GaInScN3 (Cm, #8) by MACE-MPA-0 (machine-learned potential) => volume 14.0 Å³ per atom
PtNiSi2 (Pmn21), (100) surface, 5.2 Å film by DFT (LDA) => calculated band gap 0.00 eV
ZnSiAs2 (R3m, #160), gallium substitutional on zinc, doped with 7.69% gallium by DFT (r2SCAN) => density of states within about 0.4 eV of the Fermi level 0.124 states/eV per atom
MoNbSe4 (Cm, #8), freestanding sheet, 2 monolayers by r2SCAN+rVV10 => density of states within about 0.2 eV of the Fermi level 0.551 states/eV per atom
Ge7Si (C2/m, #12) by DFT-PBEsol => lattice constant a 11.28 Å, lattice constant b 7.994 Å, lattice constant c 8.003 Å, β of the conventional cell 90.00 °
HfVTe4 (P2/m), sheet, 1 layer by PBE+D3(BJ) => work function 4.80 eV
Sn2In2Au (C2/m, #12), (001) surface plane, 19.1-Å-thick slab by DFT-PBE => mean distance to the nearest neighbour 2.977 Å, distance between the film's outermost nuclei 17.03 Å, shortest distance between two atoms 2.907 Å
ZrSe2 (P6_3/mmc, #194), freestanding sheet, 1L by PBE+D3(BJ) => cleavage energy 0.42 J/m²
MoTa (Cmmm, #65), (010) surface plane, 11.6-Å-thick slab by DFT (LDA) => density of states within about 0.2 eV of the Fermi level 0.837 states/eV per atom
PbSnSSe, freestanding sheet by hybrid DFT (HSE06) => ionization energy 4.50 eV
SnVSe4 (P2/m, #10), freestanding sheet, 1L by PBE+D3(BJ) => mean distance to the nearest neighbour 2.551 Å, height between the outermost atoms 3.165 Å, lattice constant a 3.503 Å, lattice constant b 6.570 Å
HfWN2 (P-6m2) by DFT-PBE => lattice constant a 2.946 Å, lattice constant c 5.914 Å, density 14.58 g/cm³, mean distance to the nearest neighbour 2.209 Å, shortest distance between two atoms 2.162 Å
Bi3Pt2Sb (R-3, #148), (0001) surface plane, 7.9-Å-thick slab by DFT (LDA) => work function 4.28 eV
MnP-type NiSi (Pnma), (100) surface, 7.6 Å film by DFT (LDA) => work function 5.02 eV; vs measured: NiSi (Pnma): work function 4.82 eV
Al6PAs5 (P3m1, #156), neutral aluminum vacancy defect (site 1 of 6), 36-atom simulation cell, with respect to the elemental phases by MACE-MPA-0 (machine-learned potential) => formation energy 3.63 eV
In6P4SbAs (P2, #3), tin substitutional on indium (next to 1 As, 2 P and 1 Sb), on 1 of 12 sublattice sites by DFT (r2SCAN) => lattice constant a 6.082 Å, lattice constant b 6.081 Å, lattice constant c 9.563 Å, mean distance from the doped site to its 4 nearest neighbours 2.680 Å, change in volume per atom 1.184 %
InSb (Cmc21), Ti substituting for In, under +3.6% of biaxial strain in the (11-20) plane, 25% Ti by DFT-PBE => net spin moment of the cell 1.006 μB, largest spin moment on one atom 0.847 μB
Cd3Se2Te (Cmc21), neutral Se-on-Cd antisite (next to 3 Se and 1 Te), 36-atom cell by DFT-PBEsol => calculated widest gap near the Fermi level 0.523 eV, calculated gap between filled and empty levels 0.523 eV
NbTaCN (Pmm2, #25) by r2SCAN+SOC => density of states within about 0.4 eV of the Fermi level 0.497 states/eV per atom
AuSb2 (Pa-3, #205) by DFT-PBE => lattice constant a 6.781 Å, density 9.382 g/cm³, mean distance to the nearest neighbour 2.813 Å, shortest distance between two atoms 2.813 Å; vs measured: a = 6.64 Å (C2 (pyrite type)), density 9.89 g/cm³ (pyrite type, X-ray density)
L11 PtCo, (10-10) surface plane, 4.6-Å-thick slab by DFT-PBEsol => magnetic moment 1.20 μB per atom
Ti2CaSrO6 (I-42m, #121), (100) surface plane, 5.4-Å-thick slab by DFT-PBE => electron affinity 2.39 eV
β-Ge3N4, (0001) surface plane, 7.8-Å-thick slab by DFT-PBEsol => ionization energy 5.99 eV
LiInTe2 (P3m1), (11-20) surface, 4.5 Å film by DFT (LDA) => ionization energy 5.76 eV